First-principles data

r²SCAN+rVV10 gives the reaction O(surface) + 2 HF(g) → 2 F(surface) + H2O(g) on initially bare rutile-phase GeO₂(110) with O replaced by F (2 F per O) at an areal density of 2.8 O nm⁻² (1.07 nm² cell) (remark: not checked against measurements; sensitive to the slab's thickness) a mean reaction energy (from zero up to this coverage) of -1.60 eV and a mean reaction energy (from 1.9 per nm² up to this coverage) of -1.44 eV.
r²SCAN+rVV10 predicts that the reaction 1/2 Cl2(g) → Cl(surface) on bare ZrN(100) following chlorine adsorption, 2.4 × 10¹⁴ cm⁻² Cl added (0.84 nm² cell) (remark: not checked against measurements) has a mean reaction energy (from zero up to this coverage) of -3.44 eV and a mean reaction energy (from 1.2 per nm² up to this coverage) of -3.34 eV.
RPBE//r²SCAN+rVV10 predicts that the reaction H(surface) + HI(g) → I(surface) + H2(g) on 4H-SiC(000-1) surface with every top-layer C capped by one H, after 6.1 H per nm² are exchanged for I (0.98 nm² cell) (remark: r2SCAN+rVV10 missed its lab check on metals; on the hexagonally stacked one of this polytype's two terraces) has a mean reaction energy (from zero up to this coverage) of 1.27 eV and a mean reaction energy (from 3.1 per nm² up to this coverage) of 1.81 eV.
HSE06//r²SCAN+rVV10 predicts that the reaction O(g) → O(surface) on Ge(111), with one Cl on each top Ge atom, after adsorbing 14.4 O per nm² (1.25 nm² cell) (remark: r2SCAN+rVV10 missed its lab check on metals; a rebuilt layer, which a real surface needn't reach) has a mean reaction energy (from zero up to this coverage) of -4.96 eV.
RPBE//r²SCAN+rVV10 gives the reaction HBr(g) → Br(surface) + 1/2 H2(g) on Br/Nb(110) with 4.3 Br atoms nm⁻² adsorbed on the originally clean surface (0.92 nm² cell) (remark: r2SCAN+rVV10 missed its lab check) a mean reaction energy (from zero up to this coverage) of -2.19 eV.
RPBE//r²SCAN+rVV10 predicts that the reaction 1/2 F2(g) → F(surface) on F-adsorbed Si(111) (θ = 5.2 F/nm², clean starting surface: 2×2 with adatoms and rest atoms) (1.53 nm² cell) (remark: r2SCAN+rVV10 missed its lab check on metals; a rebuilt layer, which a real surface needn't reach) has a mean reaction energy (from zero up to this coverage) of -4.32 eV and a mean reaction energy (from 3.9 per nm² up to this coverage) of -4.09 eV.
HSE06//r²SCAN+rVV10 predicts that the reaction OH(surface) + 1/2 F2(g) → F(surface) + 1/2 O2(g) + 1/2 H2(g) on GaN (10-10) slab with every top Ga bonded to one OH and every top N to one H, after swapping 1.0 OH/nm² for F (0.99 nm² cell) (remark: not checked against measurements) has a mean reaction energy (from zero up to this coverage) of -0.57 eV.
RPBE//r²SCAN+rVV10 gives the reaction O(surface) + 2 HF(g) → 2 F(surface) + H2O(g) on fluorinated monoclinic-phase ZrO₂(-111) in a rearranged configuration carrying F, with O atoms replaced at an areal density of 4.5 nm⁻², each by 2 F (1.33 nm² cell) (remark: not checked against measurements; a rebuilt layer, which a real surface needn't reach) a mean reaction energy (from 3.0 per nm² up to this coverage) of -0.86 eV.
RPBE//r²SCAN+rVV10 gives the reaction O(g) → O(surface) on O/Ir(111) with 23.6 O atoms nm⁻² adsorbed on the originally clean surface (0.76 nm² cell) (remark: r2SCAN+rVV10 missed its lab check; a rebuilt layer, which a real surface needn't reach; r2SCAN+rVV10's magnetism here may be an artefact) a mean reaction energy (from zero up to this coverage) of -3.52 eV.
rev-vdW-DF2//r²SCAN+rVV10 gives the reaction HCl(g) → HCl(surface, split or whole) on AlN(0001) (0.75 ML NH₂ and 0.25 ML NH₃ filling the Al top sites) + 6.0 HCl adsorbed per nm² (1.00 nm² cell) (remark: not checked against measurements; the polar slab has an unscreened field) a mean reaction energy (from zero up to this coverage) of -1.34 eV and a mean reaction energy (from 4.0 per nm² up to this coverage) of -1.46 eV.
rev-vdW-DF2//r²SCAN+rVV10 predicts that the reaction O(surface) + H2S(g) → S(surface) + H2O(g) on initially bare rutile SnO2(110), after replacing 0.8 O per nm² by S (1.29 nm² cell) (remark: not checked against measurements; sensitive to the slab's thickness) has a mean reaction energy (from zero up to this coverage) of -0.68 eV.
rev-vdW-DF2//r²SCAN+rVV10 gives the reaction O(g) → O(surface) on TiSi₂(C54)(001), rearranged from the bare surface, at 0.6 adsorbed O per nm² (1.57 nm² cell) (remark: not checked against measurements; a rebuilt layer, which a real surface needn't reach) a mean reaction energy (from zero up to this coverage) of -7.47 eV.